Calculated properties

With rev-vdW-DF2, we obtain for surface-bound AlBrCl on aluminum-terminated Al3Ta(110) a net atoms-in-molecules (AIM) charge of the adsorbate of -0.43 e, an adsorption-induced work function change at a coverage of one adsorbate per 1.4 nm² of 0.23 eV and a highest-frequency harmonic mode of the adsorbate of 415 1/cm.

With r2SCAN+rVV10, we obtain for one Ni atom on suspended single-layer 1H-MoSe2 with a vacancy cluster of one Mo plus three nearest-neighbour Se atoms, cut from the top face (at its adsorption site for approach from above, sheet supercell of 77 atoms) a highest occupied level relative to vacuum on the atom side of -5.29 eV and an energy of the lowest unoccupied state referenced to the atom-side vacuum level of -4.86 eV.

Calculations on the reaction SiI2CH3* → SiICH3* + I* on Si-terminated TiSi(210) (axes b < c < a) with optB88-vdW//rev-vdW-DF2 (remark: not checked against measurements) yield an energy of reaction with all species adsorbed separately of 0.06 eV.

With r2SCAN meta-GGA, we obtain for As on Si's site in β-Si3N4 (space group P63/m) (net spin 1 μB at charge 0 and 0 μB at charge -1, in a metastable form at charge 0) (remark: it has rearranged away from the named sites; one charge is never the lowest (negative U)) a ΔQ in the one-dimensional configuration coordinate diagram (0/-1) of 1.04 amu^½ Å and a max. atomic displacement, 0/-1 of 0.10 Å.